DFT results

Cu1 H2 K1 O2 (C2, no. 5), under 2.5 GPa pressure | PBEsol (remark: doubtful) | lattice constant b 5.645 Å | shortest distance from H to its first shell of neighbours 0.998 Å | longest distance from H to its first shell of neighbours 0.998 Å
Ge1 S1, freestanding sheet | PBE (remark: doubtful) | lattice constant b 4.515 Å
Ge2CN4 (Aea2) | PBEsol (remark: doubtful) | lattice constant b 14.31 Å | mean distance from the Ge site to its 4 nearest neighbours 1.840 Å
Na4 Pt1 Ru1 Sb4 (C2/m, no. 12), uniaxial [010] strain of +0.75% | r²SCAN | lattice constant b 6.297 Å | lattice constant c 5.725 Å | density 5.737 g/cm³ | mean distance to the nearest neighbour 2.834 Å | shortest distance from Ru to its first shell of neighbours 2.641 Å | longest distance from Ru to its first shell of neighbours 3.058 Å